DFT results

Compound & Symmetry & Theory & Result \\
\hline
orthorhombic CsAuThSe$_3$ & Cmcm & r2SCAN+rVV10 & magnitude of e²qQ/h at the Au site 118 MHz; max. NQR freq. (Au) 59.7 MHz \\
monoclinic Ti$_2$Ni$_9$Ir & C2/m & r2SCAN & magnitude of e²qQ/h at the Ir site 218 MHz; max. NQR freq. (Ir) 110 MHz \\
tetragonal Ni$_2$Rh$_9$Ir & P4/mmm & r2SCAN & magnitude of e²qQ/h at the Ir site 21.2 MHz; max. NQR freq. (Ir) 10.6 MHz \\
orthorhombic Eu$_2$PdAuIn$_4$ & Amm2 & r2SCAN & magnitude of e²qQ/h at the Au site 111 MHz; max. NQR freq. (Au) 56.2 MHz \\
monoclinic Mg$_8$Ir$_2$Au & C2/m & r2SCAN & magnitude of e²qQ/h at the Au site 211 MHz; max. NQR freq. (Au) 121 MHz \\
TiIr2Cu & P4/mmm & r2SCAN & magnitude of e²qQ/h at the Ir site 297 MHz; max. NQR freq. (Ir) 154 MHz \\
Hf2AuAl & P4/mmm & r2SCAN & magnitude of e²qQ/h at the Au site 234 MHz; max. NQR freq. (Au) 117 MHz \\
tetragonal ZrPd$_9$Au$_2$ & P4/mmm & r2SCAN & magnitude of e²qQ/h at the Au site 19.7 MHz; max. NQR freq. (Au) 9.85 MHz \\
tetragonal MoIrGa & I4mm & r2SCAN & magnitude of e²qQ/h at the Ir site 104 MHz; max. NQR freq. (Ir) 51.8 MHz \\
ZrRhPdAu & Pmmm & r2SCAN & magnitude of e²qQ/h at the Au site 121 MHz; max. NQR freq. (Au) 69.4 MHz \\
monoclinic BaAuGeTe$_3$ & P2$_1$/m & r2SCAN+rVV10 & magnitude of e²qQ/h at the Au site 119 MHz; max. NQR freq. (Au) 67.0 MHz \\
rhombohedral SrIrCu$_2$ & R-3m & r2SCAN & magnitude of e²qQ/h at the Ir site 286 MHz; max. NQR freq. (Ir) 143 MHz \\
hexagonal IrCuGa & P-6m2 & r2SCAN & magnitude of e²qQ/h at the Cu site 0.220 MHz; max. NQR freq. (Cu) 0.110 MHz \\
hexagonal La$_6$ZnBi$_2$ & P-62m & r2SCAN+rVV10 & magnitude of e²qQ/h at the Bi site 2.48 MHz; max. NQR freq. (Bi) 0.414 MHz \\
MgNbPt6 & P4/mmm & r2SCAN & magnitude of e²qQ/h at the Nb site 0.572 MHz; max. NQR freq. (Nb) 0.095 MHz \\
tetragonal ScHf$_2$Ir$_9$ & P4/mmm & r2SCAN & magnitude of e²qQ/h at the Hf site 49.2 MHz; max. NQR freq. (Hf) 10.5 MHz \\
rhombohedral BaSr$_2$Au & R-3m & r2SCAN & magnitude of e²qQ/h at the Sr site 4.48 MHz; max. NQR freq. (Sr) 0.747 MHz; electric field gradient V$_{zz}$ at Au 2.43 ×10²¹ V/m²; EFG asymmetry parameter η at the Au site 0.00; magnitude of e²qQ/h at the Au site 32.1 MHz; max. NQR freq. (Au) 16.1 MHz \\
monoclinic CaIrZn$_{11}$ & C2/m & r2SCAN & magnitude of e²qQ/h at the Ir site 34.1 MHz; max. NQR freq. (Ir) 17.7 MHz \\
tetragonal BaIrAl$_6$ & P4/mmm & r2SCAN & magnitude of e²qQ/h at the Ir site 152 MHz; max. NQR freq. (Ir) 76.2 MHz \\
LaAu3Ga7 & R-3c & r2SCAN & magnitude of e²qQ/h at the Au site 117 MHz; max. NQR freq. (Au) 59.0 MHz \\
CaIrZn2 & Cmcm & r2SCAN & magnitude of e²qQ/h at the Ir site 60.5 MHz; max. NQR freq. (Ir) 33.3 MHz \\
tetragonal Ba$_2$AuZn$_4$Ge$_3$ & P-4m2 & r2SCAN & magnitude of e²qQ/h at the Au site 371 MHz; max. NQR freq. (Au) 186 MHz \\
tetragonal BaSr$_4$In & P4/mmm & r2SCAN & magnitude of e²qQ/h at the In site 116 MHz; max. NQR freq. (In) 19.3 MHz \\
monoclinic VAu & C2/m & r2SCAN & magnitude of e²qQ/h at the Au site 33.7 MHz; max. NQR freq. (Au) 16.9 MHz \\